DFT results

Task: estimate the DFT (PBEsol) result for Cd2Zn2Se3Te (C2, No. 5).
Answer: heat of formation -0.55 eV atom⁻¹

Task: estimate the DFT (PBEsol) result for antifluorite Li2S(1 1 0) (Fm-3m, No. 225) (10.1 Å thick film).
Answer: surface energy σ 0.58 J m⁻²

Q: What does DFT (PBEsol) give for Ga2AlNAs2(0 1 0) (Cm, No. 8) (5.6 Å thick film)?
A: The surface energy σ is 0.77 J m⁻².

Q: What does r2SCAN meta-GGA give for Ba2PtAuAl4(0 1 0) (Amm2, No. 38) (8.5 Å thick film)?
A: The near-Fermi-level density of states (DOS, window half-width ≈ 0.2 eV) is 0.480 states/eV per atom.

Task: estimate the HSE06 hybrid DFT result for Ga3Al2P4Sb (Imm2, No. 44) (remark: doubtful: it includes the strain energy of another functional's geometry).
Answer: heat of formation -0.48 eV atom⁻¹

Q: What does HSE12s give for the neutral point defect Sc_Co in Sc5Co2Ag (Fmmm, No. 69) (32-atom supercell)?
A: The near-Fermi-level density of states (DOS, window half-width ≈ 0.4 eV) is 0.826 states/eV per atom.

Task: estimate the HSE06 hybrid DFT result for Ti2In2N(11-20) (R-3m, No. 166) (7.8 Å thick film).
Answer: near-Fermi-level density of states (DOS, window half-width ≈ 0.2 eV) 0.485 states/eV per atom

Task: estimate the DFT (PBEsol) result for the neutral point defect V_C (site 1 of 2) in Hf4C3O (Cmmm, No. 65) (32-atom supercell, referenced to the pure elements).
Answer: defect formation enthalpy ΔHf 2.91 eV

Task: estimate the DFT (PBEsol) result for melilite-type Ba2CuGe2O7(1 0 0) (4.2 Å thick film).
Answer: EA 3.86 eV

Q: What does r2SCAN meta-GGA give for HfNbMo2N4 (P3m1, No. 156)?
A: The lattice parameter along the a axis is 2.970 Å and the unit-cell parameter c is 11.06 Å.

Q: What does DFT-LDA give for TaO(1 1 0) (Pm-3m, No. 221) (15.8 Å thick film) (remark: doubtful: it includes the strain energy of another functional's geometry)?
A: The surface energy σ is 3.10 J m⁻².

Task: estimate the HSE06 hybrid DFT result for the point defect Zr_Ti (site 4 of 4) in HfTi7N8 (C2/m, No. 12) (1-in-21 replacement) (remark: doubtful: the cells may differ in a second way, such as a distortion that only some of them made, so their differences needn't come from the stated change).
Answer: near-Fermi-level density of states (DOS, window half-width ≈ 0.4 eV) 0.289 states/eV per atom

Q: What does DFT (PBEsol) give for the (110) surface of CaZnSn (F-43m) (4.7 Å film)?
A: The workfunction is 2.99 eV.

Q: What does HSE06 hybrid DFT give for the point defect Se_Mg in periclase (MgO) (1-in-27 replacement)?
A: The calculated E_LUMO − E_HOMO is 2.232 eV, the total spin magnetic moment of the cell is 2 μ_B and the highest spin moment of any atom is 0.705 μ_B.

Q: What does HSE06 hybrid DFT give for Ga5Al3P2As6 (Pm)?
A: The calculated maximum gap around the Fermi energy is 1.940 eV and the calculated E_LUMO − E_HOMO is 1.940 eV.

Task: estimate the HSE06 hybrid DFT result for La3In2Ga2(0 1 0) (C2/m, No. 12) (4.1 Å thick film).
Answer: calculated band gap Eg 0.00 eV